SnCdO₂ [No. 6] / PBE / average of the 4 shortest interatomic distances from the Cd site 2.319 Å